With r²SCAN, we obtain for v(In) (q = 0) in Sc2RhIn (space group Fm-3m) a net magnetic moment of the vacancy supercell relative to the pristine supercell of 0.00 Bohr magnetons.
Calculations on a neutral O vacancy in MgGaAlO4 (space group P4122) with r²SCAN yield a net magnetic moment of the vacancy supercell relative to the pristine supercell of 0.00 Bohr magnetons.
Calculations on v(N) (q = 0) in HfSi2N4 (space group P-3m1) with r²SCAN yield a net magnetic moment of the vacancy supercell relative to the pristine supercell of 0.00 Bohr magnetons.
Calculations on v(Nb) (q = 0) in sulvanite copper niobium sulfide with r2SCAN+rVV10 yield a net magnetic moment of the vacancy supercell relative to the pristine supercell of 1 Bohr magnetons.
With r2SCAN+U, we obtain for v(O) (q = 0) in Ba2ZnNiO5 (space group P-62m) a net magnetic moment of the vacancy supercell relative to the pristine supercell of 0.00 Bohr magnetons.
With r²SCAN, we obtain for a neutral Ni vacancy in Lu5Co6Ni5 (space group Imm2) a net magnetic moment of the vacancy supercell relative to the pristine supercell of -0.26 Bohr magnetons.
With r²SCAN, we obtain for v(Zn) (q = 0) in ZrZn3Al2 (space group P4/mmm) a net magnetic moment of the vacancy supercell relative to the pristine supercell of 0.00 Bohr magnetons.
Calculations on v(Te) (q = 0) in CsAcTe2 (space group P63/mmc) with r2SCAN+rVV10 yield a net magnetic moment of the vacancy supercell relative to the pristine supercell of 0.00 Bohr magnetons.